First-principles data

Q: What does harmonic transition-state theory on rev-vdW-DF2 give for the reaction MoH2Cp2* → MoHCp2* + H* on Mo(321) (remark: this method missed its lab check on barriers; an adsorbate's ring lies on the surface, and has nearly left its metal; the barrier may be too low, as DFT didn't follow the whole path; it probably has a faster way to split)?
A: The log10 of the rate constant of the forward reaction in s⁻¹ at 200 °C is 12.9, the log10 of the rate constant of the forward reaction in s⁻¹ at 300 °C is 12.9, the log10 of the rate constant of the forward reaction in s⁻¹ at 400 °C is 12.9 and the log10 of the reverse rate constant in s⁻¹ at 300 °C, per site at unit coverages is 2.7.

Q: What does harmonic transition-state theory on RPBE//rev-vdW-DF2 give for the reaction Rh(C2H4)2(acac)* → Rh(C2H4)2* + acac* on Rh(211) precovered with 7.9 O per nm² (1.78 nm² cell, acac: acetylacetonate) (remark: the surface itself rearranges; the barrier may be too high, as the path starts above the reactants' lowest state; the saddle has no imaginary mode on a rigid slab; the layer rearranges into a higher form than its reference, and a lower one may exist; DFT didn't follow the whole path; may be too fast, as any rise to the separated fragments isn't counted; the reactant is unbound in this method, so this means little)?
A: The log10 of the rate constant of the forward reaction in s⁻¹ at 200 °C is -13.9, the log10 of the rate constant of the forward reaction in s⁻¹ at 300 °C is -9.2 and the log10 of the rate constant of the forward reaction in s⁻¹ at 400 °C is -5.9.

Task: estimate the harmonic transition-state theory on rev-vdW-DF2 result for the ALD surface step Ir(CH2CHCH2)3* + O* → Ir(CH2CHCH2)2* + CH2CH(CH2)O* on Ir(111) with 5.0 nm⁻² of preadsorbed O (lateral cell area: 1.61 nm²) (remark: this method missed its lab check on clean surfaces' barriers; a lower path may have been missed; only an estimate, as no saddle converged; may be too fast, as any rise to the separated fragments isn't counted).
Answer: log10 of the forward rate coefficient in s⁻¹ per surface site at 200 °C, for unit coverages of the reactants 3.0, log10 of the forward rate coefficient in s⁻¹ per surface site at 300 °C, for unit coverages of the reactants 4.6 and log10 of the forward rate coefficient in s⁻¹ per surface site at 400 °C, for unit coverages of the reactants 5.7

Task: estimate the harmonic transition-state theory on RPBE//rev-vdW-DF2 result for the reaction Ru(cymene)(chd)* → Ru(chd)* + cymene* on Ru(10-15) precovered with 5.9 NH per nm² (1.69 nm² cell, chd: 1,3-cyclohexadiene, cymene: p-cymene) (remark: the layer rearranges into a higher form than its reference, and a lower one may exist; an adsorbate's ring lies on the surface, and has nearly left its metal; an adsorbed state may be short-lived; the barrier may be far too high, as the path may not begin at the reactant's lowest pose; the search may have missed a lower arrangement of the layer; may be too fast, as any rise to the separated fragments isn't counted; the reactant is unbound in this method, so this means little).
Answer: log10 of the rate constant of the forward reaction in s⁻¹ at 200 °C 5.0, log10 of the rate constant of the forward reaction in s⁻¹ at 300 °C 6.5 and log10 of the rate constant of the forward reaction in s⁻¹ at 400 °C 7.5

Task: estimate the harmonic transition-state theory on r2SCAN+rVV10//rev-vdW-DF2 result for the reaction Hf(CH3O)(MeCp)* → Hf(CH3O)* + (MeCp)* on Hf/N-terminated HfN(100) (remark: the same calculation in rev-vdW-DF2 missed its lab check on barriers).
Answer: log10 of the rate constant of the forward reaction in s⁻¹ at 200 °C -8.2, log10 of the rate constant of the forward reaction in s⁻¹ at 300 °C -4.5, log10 of the rate constant of the forward reaction in s⁻¹ at 400 °C -2.0 and log10 of the reverse rate constant in s⁻¹ at 300 °C, per site at unit coverages 6.4

Q: What does harmonic transition-state theory on rev-vdW-DF2 give for CH3NH* dissociating to CH3N* + H* on Al/Cu-terminated θ-CuAl2(101) (remark: this method missed its lab check on barriers)?
A: The log10 of the rate constant of the forward reaction in s⁻¹ at 200 °C is 1.1, the log10 of the rate constant of the forward reaction in s⁻¹ at 300 °C is 3.3, the log10 of the rate constant of the forward reaction in s⁻¹ at 400 °C is 4.8 and the log10 of the reverse rate constant in s⁻¹ at 300 °C, per site at unit coverages is 2.5.

Q: What does harmonic transition-state theory on optB88-vdW//rev-vdW-DF2 give for the conversion of adsorbed AlCl2 and adsorbed NiCl2 into adsorbed AlCl3 and adsorbed NiCl on Al-terminated NiAl(100) (remark: the same calculation in rev-vdW-DF2 missed its lab check on barriers; the saddle has no imaginary mode on a rigid slab; the saddle is only one stage's, and another may be higher; DFT didn't follow the whole path)?
A: The log10 of the forward rate coefficient in s⁻¹ per surface site at 200 °C, for unit coverages of the reactants is 9.5, the log10 of the forward rate coefficient in s⁻¹ per surface site at 300 °C, for unit coverages of the reactants is 10.1, the log10 of the forward rate coefficient in s⁻¹ per surface site at 400 °C, for unit coverages of the reactants is 10.5 and the log10 of the reverse rate constant in s⁻¹ at 300 °C, per site at unit coverages is 8.6.

Q: What does harmonic transition-state theory on r2SCAN+rVV10//rev-vdW-DF2 give for the reaction Ru(EtCp)2* + H* → Ru(EtCp)* + EtCpH* on Al-terminated RuAl(100) precovered with 13.6 H per nm² (1.61 nm² cell, EtCpH: 1-ethylcyclopentadiene) (remark: the same calculation in rev-vdW-DF2 missed its lab check on clean surfaces' barriers; only an estimate, as no saddle converged; may be too fast, as any rise to the separated fragments isn't counted)?
A: The log10 of the forward rate coefficient in s⁻¹ per surface site at 200 °C, for unit coverages of the reactants is -4.6, the log10 of the forward rate coefficient in s⁻¹ per surface site at 300 °C, for unit coverages of the reactants is -1.7 and the log10 of the forward rate coefficient in s⁻¹ per surface site at 400 °C, for unit coverages of the reactants is 0.3.